Computed values

We ran HISS on the (110) surface of TaNbMoMn (space group P4mm) (13.2 Å film) (remark: doubtful: the cells may be in different spin or electronic states, so their differences needn't come from the stated change) and found that its density of states N(E) averaged over approximately EF ± 0.2 eV is 0.588 states/eV per atom.
When the neutral P self-interstitial in K2NaInP2 (space group C2/c, #15) (24-site supercell, all Δμ = 0 relative to the elemental phases) is calculated with LDA (remark: doubtful: it includes the strain energy of another functional's geometry), the ΔEf is 0.81 eV.
When the (11-20) facet of AgCu6 (space group R-3, #148) (3.4 Å thick) is calculated with r2SCAN+SOC, the work function Φ is 4.61 eV.
We ran r2SCAN on a neutral vacant O site (site 2 of 4) in MgZn6O7 (space group Imm2, #44) (28-site supercell, all Δμ = 0 relative to the elemental phases) and found that its ΔEf is 4.61 eV.
We ran PET-OMat-S (machine-learned potential) on Ba5Cd6 (space group P-6m2, #187) and found that its elastic stiffness constant C44 is 5.23 GPa, its highest zone-center phonon frequency of the computed cell is 124.5 1/cm, its Poisson's ratio (Hill) is 0.367, its isotropic aggregate VP is 2.209 km/s, its isotropic aggregate VS is 1.012 km/s and its θD^el is 101.6 K.
We ran Stillinger-Weber (force field) on CdHg2ZnS4 (space group I-42m) and found that its lowest zone-center optical phonon frequency (negative if imaginary) is 86.96 1/cm.
We ran r2SCAN on a neutral vacant O site (next to 1 Ca and 3 In) in CaInO2Cl (space group C2/m, #12) (supercell size: 30 atoms) and found that its mean outward displacement of first-shell atoms from the defect site is -0.053 Å and its max. displacement of host atoms is 0.189 Å.
When neutral Cu at an interstitial site in Li2MgGeTe4 (space group I-4, #82) (32-site supercell, all Δμ = 0 relative to the elemental phases) is calculated with PBEsol, the ΔEf is 0.88 eV.
We ran r2SCAN on neutral H at an interstitial site in Mg3Zr (space group P4/mmm, #123) (supercell size: 32 atoms) and found that its density of states N(E) averaged over approximately EF ± 0.4 eV is 0.509 states/eV per atom.
We ran mBEEF on RhAg3Zn4 (space group P4/mmm, #123) and found that its density of states N(E) averaged over approximately EF ± 0.4 eV is 0.242 states/eV per atom.
We ran PBE0 on zircon DyVO4 and found that its total magnetic moment per atom is 0.83 μ_B/atom.
We ran SOGGA on the (10-10) facet of Sc3Ir2Co (space group P-3m1, #164) (11.6 Å thick) and found that its calculated VBM–CBM gap is 0.00 eV.
When Si substituting for Se in zinc-blende ZnSe (space group F-43m) (1 in 16) is calculated with r2SCAN, the a-axis lattice constant is 5.667 Å, the mean dopant–neighbour distance over the 4 closest atoms is 2.415 Å and the relative change in volume per atom is 0.084 %.
When a (10-10)-oriented film of La3Pt2NiSn3 (about 13 Å thick, orientation given in the ordered crystal's axes, with lutetium in place of the outermost lanthanum) is calculated with r2SCAN, the work function Φ is 3.67 eV.
We ran r2SCAN+D3(BJ)-ATM on the (100) facet of HfGeO4 (space group I41/amd, #141) (10.0 Å thick) and found that its E_surf is 1.15 J/m^2.
We ran PBEsol on neutral Cu at an interstitial site in ordered Sn0.25Si0.75 (space group Cm, #8) (supercell size: 40 atoms) and found that its calculated gap between the highest occupied and lowest unoccupied levels is 0.000 eV.
When a neutral vacant B site in Fe2PdAl2B2 (space group Cmmm, #65) (supercell size: 35 atoms) is calculated with PBEsol, the density of states N(E) averaged over approximately EF ± 0.4 eV is 0.465 states/eV per atom, the degree of spin polarisation around EF is 0.12 % and the maximum spin magnetic moment on a single atom is 1.019 Bohr magnetons.
We ran PBEsol on a Ge-for-As substitution in a sheet of AsP (with 25% germanium) (remark: doubtful) and found that its work function Φ is 4.98 eV.
When a Se-for-O substitution (next to 1 Ir) in Ba2IrO4 (space group I4/mmm, #139) (1 of 20 replaced) is calculated with TM, the density of states N(E) averaged over approximately EF ± 0.4 eV is 0.505 states/eV per atom.
We ran HSE06 on a (11-20)-oriented film of KRhF6 (≈8 Å thick, F → Br substitution at the outermost F sites) and found that its conduction band minimum below the vacuum level is 5.57 eV.
When a (0001)-oriented film of La (film thickness ~15 Å) is calculated with PBEsol, the work function Φ is 3.29 eV.
We ran HSE12+SOC on the (100) facet of SrTiN2 (space group P4/nmm, #129) (17.3 Å thick) and found that its conduction band minimum below the vacuum level is 1.49 eV.
When the (311) facet of L12 Ni3In (6.7 Å thick) is calculated with HISS, the density of states N(E) averaged over approximately EF ± 0.2 eV is 0.206 states/eV per atom, the degree of spin polarisation around EF is 5.21 % and the maximum spin magnetic moment on a single atom is 0.956 Bohr magnetons.
We ran r2SCAN on the (110) facet of Fe3Co2 (space group P4/mmm, #123) (4.0 Å thick) and found that its E_surf is 2.66 J/m^2.